{"formula": "AlBAs2", "sg": "I212121", "case": "neutral As vacancy (site 3 of 3), 32-atom cell, from the pure elements", "xc": "PBEsol+D3", "remark": "doubtful: it includes the strain energy of another functional's geometry", "E_f [eV]": 3.10}
{"formula": "AlSb", "sg": "P3m1, trigonal", "case": "neutral vacancy on the Al sublattice (V(Al)), under +1% of biaxial strain in the (0001) plane, 36-atom cell, Al-rich", "xc": "PBE+D3", "remark": "doubtful: it includes the strain energy of another functional's geometry", "E_f [eV]": 2.65}